Calculated properties

- a-InGaZnO4 (cooling rate 3 K/ps), In atom (bonded to 5 O; 3.74 Å from the defect) at an O vacancy (charge +2; the missing O was bonded to 1 In, 1 Ga and 2 Zn; nearest metals Ga at 1.9 Å, In at 2.1 Å, Zn at 2.5 Å, Zn at 2.5 Å and In at 3.7 Å): HSE06 on r2SCAN geometries (remark: such values missed their lab check, which had only other elements; a learned potential made the glass) ¹¹⁵In NMR quadrupolar coupling parameter C_Q -125 MHz